Calculated properties

Compound & Symmetry & System & Theory & Result \\
\hline
Co2Al5 & P6_3/mmc & +3% biaxial strain in the (0001) plane & AM05 & calculated bandgap 0.0 eV \\
BC8 germanium & - & at 8 GPa & GFN1-xTB (tight binding) & electronic density of states near the Fermi level (within about 0.2 eV) 0.176 states/eV per atom; ΔH relative to the diamond-cubic phase 48.53 meV per atom \\
In5N3As2 & I-4m2 & - & PET-OMat-S (machine-learned potential) & bulk modulus B 79 GPa \\
CdSnO2 & I4mm & - & LDA & ΔE_f -1.5 eV/atom \\
TiSnSe4 & P2/m & -2% biaxial strain in the (100) plane & optB88-vdW & electronic density of states near the Fermi level (within about 0.2 eV) 0.282 states/eV per atom \\
ZrTi2Si2Ge & Cmmm & +1.5% uniaxial strain along [100] & rev-vdW-DF2 & electronic density of states near the Fermi level (within about 0.2 eV) 0.562 states/eV per atom; total energy per atom referenced to zero strain 1.667 meV per atom; stress along the uniaxial loading direction (positive for tension) 2.202 GPa \\
Nb4CN3 & Cmmm & +1.12% shear strain between [001] and [010] & r2SCAN & electronic density of states near the Fermi level (within about 0.2 eV) 0.371 states/eV per atom; total energy per atom referenced to zero strain 0.535 meV per atom; τ 1.456 GPa \\
ScBN2 & P3m1 & - & PBEsol & directionally averaged hole effective mass (harmonic mean) 0.765 mₑ \\